Simulation summary

With r²SCAN+rVV10, we obtain for tetragonal TiSiAs (P4/nmm, No. 129) a net magnetic moment of 0.00 μB/atom.
Calculations on Ti7Ru9Sn4 (I-4) with r2SCAN yield a net magnetic moment of 0.00 μB/atom.
With r²SCAN+U, we obtain for Ba2HfMoO6 (I4/mmm) a net magnetic moment of 0.00 μB/atom.
Calculations on monoclinic K2SnGeF6 (Pm, No. 6) with rev-vdW-DF2 yield a net magnetic moment of 0.00 μB/atom.